According to DFT-PBEsol, Ca2NiAuIn4 (space group Amm2, orthorhombic) has an energy of formation of -0.5 eV per atom. According to BLYP, TaRhNi4 (space group F-43m, cubic) ((001) plane strained biaxially by -0.75%) has a density of states within about 0.2 eV of the Fermi level of 1.210 states/eV per atom, an energy relative to the unstrained cell of 1.514 meV/atom and a mean in-plane stress, positive in tension of -2.518 GPa.